Simulation summary

[r2SCAN+rVV10] Si2H6 on the wurtzite ZnO (10-10) surface, bare, associative (non-dissociative) adsorption at 0.75 nm⁻² (remark: at best metastable, as a reacted form is lower in r2SCAN+rVV10): shortest H-Zn bond length between adsorbate and surface = 1.98 Å, maximum change in Si–H bond length upon adsorption = 0.033 Å, maximum change in Si–Si bond length upon adsorption = 0.001 Å